Computed values

| Formula | Space group | Case | Method | Result |
|---|---|---|---|---|
| Sr$_2$Bi$_2$O$_2$Se$_3$ | C2/m | La substitutional on Sr (LaSr) | r²SCAN with HSE06 band edges | E$_{ZPL}$ (hole capture, initial charge -1) 1.38 eV; reorganization energy for hole capture by the q = -1 defect 0.88 eV; mean phonon energy of the q → q + 1 hole-capture transition with q = -1 14 meV; lower bound on the Huang–Rhys factor S for hole capture in charge state -1 63.1; classical hole capture barrier (q = -1) 0.07 eV |
| Li$_8$TaNb$_7$O$_{24}$ | R3 | N substitutional on O (NO), 9b (0.15, 0.67, 0.72) | r²SCAN with HSE06 band edges | ZPL position for electron capture by a center of charge 0 3.04 eV; d$_{FC}$ (electron capture, initial charge state 0) 1.23 eV; avg. phonon energy (e⁻ capture at q = 0) 64 meV; lower limit on the Huang–Rhys factor for electron capture by a center of charge 0 19.2; classical CC-diagram barrier to nonradiative electron trapping by a defect of charge 0 0.67 eV; E$_{em}$ (radiative e⁻ capture, initial charge 0) 1.82 eV |